Q: What does HSE06+D3 give for Ga2Bi2SeS (space group P2/m) (2 + 2 superlattice)?
A: The volume is 28.6 Å³ per atom.

Q: What does HISS give for FeCoRuGe (space group R-3m) (2 + 2 superlattice)?
A: The density of states within about 0.4 eV of the Fermi level is 0.220 states/eV per atom, the spin polarisation near the Fermi level is 34.87 % and the largest spin moment on one atom is 3.482 μB.

Task: estimate the HSEsol result for Co2Mn2SiGe (space group P-6m2, No. 187) (1 + 1 superlattice).
Answer: calculated band gap 0.00 eV

Task: estimate the r2SCAN result for IrCoLiSi (space group F-43m, No. 216) (1 + 1 superlattice).
Answer: density 10.75 g/cm³, mean distance to the nearest neighbour 2.430 Å, lattice constant a 5.612 Å, mean distance from Co to its 8 nearest neighbours 2.430 Å and mean distance from Ir to its 8 nearest neighbours 2.430 Å